thermal ALD of Mo on Mo(110) from Mo((CH3)3CN)2Cl2, then (CH3)2NNH2, doses: 10 Pa for 2 s then 100 Pa for 10 s, with 5 s purges
functional: a mean-field microkinetic model on RPBE//rev-vdW-DF2 (worse than guessing on published processes)
remark: this model missed its lab check; the model has no sink for the precursor's carbon, so any that stays limits growth; no growth of Mo, with solid Mo2C favoured; that may be false, as this functional puts deposition too far uphill
net Mo growth per cycle (100 °C): 0.00 atoms/nm²
net Mo growth per cycle (200 °C): 0.00 atoms/nm²
net Mo growth per cycle (300 °C): 0.00 atoms/nm²
net Mo growth per cycle (400 °C): 0.00 atoms/nm²

thermal ALD of MoSi2 on Si-terminated tetragonal MoSi2(112) from MoCl5, then SiH3N(CH3)2, doses: 10 Pa for 2 s then 100 Pa for 10 s, with 5 s purges
functional: a mean-field microkinetic model on r2SCAN+rVV10//rev-vdW-DF2 (worse than guessing on published processes)
remark: this model missed its lab check; some by-products' volatility is assumed; saturation is unsure, as dense layers rebuild the surface; etching; that may be false, as this functional puts deposition too far uphill; the amount may depend on the film's assumed reach
net Mo growth per cycle (300 °C): -1.4 atoms/nm²
net Si growth per cycle (300 °C): -2.8 atoms/nm²
net Mo growth per cycle (400 °C): -5.0 atoms/nm²
net Si growth per cycle (400 °C): -10 atoms/nm²

thermal ALD of Mo3Si on Si-terminated Mo3Si(110) from Mo(CO)6, then SiH3N(CH3)2, doses: 10 Pa for 2 s then 100 Pa for 10 s, with 5 s purges
functional: a mean-field microkinetic model on rev-vdW-DF2 (worse than guessing on published processes)
remark: this model missed its lab check; growth from the precursor alone may be false; the model has no sink for the precursor's carbon, so any that stays limits growth; saturation is unsure, as dense layers rebuild the surface; no growth of Mo3Si, with solid SiC favoured; that may be false, as this functional puts deposition too far uphill
net Mo growth per cycle (100 °C): 0.00 atoms/nm²
net Si growth per cycle (100 °C): 0.00 atoms/nm²
net Mo growth per cycle (200 °C): 0.00 atoms/nm²
net Si growth per cycle (200 °C): 0.00 atoms/nm²